crystal	case	method	remark	¹¹⁵In nuclear quadrupole coupling constant (C_Q) [MHz]	quadrupolar asymmetry parameter ηQ
amorphous InGaZnO4	In atom (bonded to 4 O; 3.64 Å from the defect) at interstitial H (charge +1; as a hydroxyl; nearest metals Zn at 2.5 Å, Ga at 2.5 Å, In at 2.6 Å, In at 3.4 Å and In at 3.4 Å)	r2SCAN	such values missed their lab check, which had only other elements; a learned potential made the glass	194	0.70